scheelite yttrium niobate, Mn atom occupying a Nb lattice site, 1 in 10 by HSE06 -> substitutional energy 6.37 eV
In1 S6 Ti3 (11-20) surface in R-3, No. 148, 5.8 Å film by rev-vdW-DF2 (remark: doubtful: it includes the strain energy of another functional's geometry) -> surface formation energy 0.52 J/m²
Pd9 Ti2 V1 in P4/mmm, No. 123 by r²SCAN -> N(E) within ~0.4 eV of E_F 0.426 states/eV per atom, degree of spin polarisation around E_F 42.57 %, highest spin moment of any atom 1.910 Bohr magnetons
C1 N2 V1 W2 (11-20) surface in P-6m2, No. 187, 7.1 Å film by r²SCAN -> average nearest-neighbor distance 2.050 Å, extent of the slab's atomic coordinates along the surface normal 5.584 Å, shortest interatomic distance 1.918 Å
Ge2 In1 Sr5 in Fmmm, No. 69, neutral antisite Ge on the In sublattice, 32-atom cell by HSEsol -> N(E) within ~0.4 eV of E_F 0.557 states/eV per atom
Ni3 Pt5 Si4 in I-42m, No. 121 by PET-OMat-S (machine-learned potential) -> B_0 185 GPa
Ag1 Sc6 Zr2 (10-10) surface in P-62m, No. 189, 7.3 Å film by HSE06 (remark: doubtful: it includes the strain energy of another functional's geometry) -> surface formation energy 1.55 J/m²
Ir1 Nb1 Sr1 in P4/nmm, No. 129, Hf atom occupying a Nb lattice site, 1 in 8 by r²SCAN+SOC -> substitutional energy -0.67 eV
As4 Ga7 P2 Sb1 in Cm, No. 8, neutral antisite Ga on the As sublattice (site 4 of 4), 42-atom cell by HSE06 (remark: doubtful: the run may have ended in a false, metastable or unconverged electronic or spin state) -> computed energy gap between occupied and unoccupied states 0.000 eV
Al1 Co2 Si2 in P-3m1, No. 164, As atom occupying a Co lattice site, 1 in 12 by HSE06 -> N(E) within ~0.4 eV of E_F 0.179 states/eV per atom
full-Heusler TiFe₂Si (1 1 0) surface, 4.0 Å film by PBEsol -> total magnetic moment per atom 0.36 μB/atom
Ca2Cu4SiGe in P-3m1, Pd substituting for Cu (next to 3 Cu and 3 Si), 1 in 16 by OFR2 -> N(E) within ~0.4 eV of E_F 0.375 states/eV per atom